Calculated properties

rVV10 run on W2S3Te in C2/m, freestanding sheet, 2L (remark: doubtful) finished: me* = 0.47 m0
DFT-r2SCAN run on Li2AgMnCl6 (lithium silver manganese chloride) in P1, neutral Mn_{Li} (site 2 of 2), supercell of 30 atoms finished: average outward movement of the atoms coordinating the defect site = -0.060 Å, greatest distance moved by any host atom = 0.275 Å
DFT-r2SCAN run on Ba2ScIrO6 in Fm-3m finished: density of electronic states g(E) within roughly 0.4 eV on either side of the Fermi level = 0.285 states/eV per atom, spin polarization near the Fermi level = -81.14 %, maximum site-projected spin moment = 0.942 μ_B
DFT-HSE06 run on RbCdInCl6 (rubidium cadmium indium chloride) in P312, (11-20) surface, d_slab = 10.0 Å finished: ionization potential (IP) = 8.3 eV
DFT-PBEsol run on Co-Cu-Al compound CoCuAl2 in Fm-3m, Zn_{Cu}, substituted fraction x = 1/8 (remark: doubtful) finished: substitution energy = 0.6 eV
DFT-r2SCAN run on SnSi7 in P21/m, neutral Si vacancy (site 6 of 7), 32-atom cell, Si-rich finished: formation energy E_f = 2.8 eV
PET-OMat-S (machine-learned potential) run on Y-Ru-Al compound Y3Ru2Al9 in Immm, neutral V_{Y} (17-fold site), pure-element reservoirs, 42-atom supercell finished: formation energy E_f = 3.8 eV
HISS run on Hf2Mo3Si (hafnium molybdenum silicide) in P63/mmc, neutral Si_{Hf}, supercell of 36 atoms finished: density of electronic states g(E) within roughly 0.4 eV on either side of the Fermi level = 0.499 states/eV per atom
DFT (LDA) run on TiAl2Cl8 (titanium aluminum chloride) in C2/c finished: maximum site-projected spin moment = 1.394 μ_B
DFT-r2SCAN run on Ni-Zn-Ga compound Ni9ZnGa2 in P4/mmm, Co_{Ni} (site 3 of 4), substituted fraction x = 1/36 (remark: doubtful: the run may have ended in a false, metastable or unconverged electronic or spin state) finished: lattice parameter along the a axis = 3.541 Å, cell length c = 10.61 Å, mean distance between the dopant and its 12 nearest neighbours = 2.508 Å, relative variation of the volume per atom = 0.169 %
DFT-r2SCAN run on Zr-Ta-Ir compound ZrTaIr2 in P4/mmm finished: density of electronic states g(E) within roughly 0.4 eV on either side of the Fermi level = 0.671 states/eV per atom
r2SCAN+D4 run on K2MgC2O6 in R-3m, Ag_{Mg}, substituted fraction x = 1/4 (remark: doubtful: the moment doesn't fit the electron count, so bands are partly filled on this k-mesh) finished: total spin magnetic moment of the cell = 0.813 μ_B, maximum site-projected spin moment = 0.374 μ_B